Simulation summary

compound & symmetry & case & functional & remark & surface energy σ [J/m²] \\
\hline
Al₃CuAg (110) surface & I4mm & 5.9 Å thick & mBEEF & doubtful: it includes the strain energy of another functional's geometry & 1.17 \\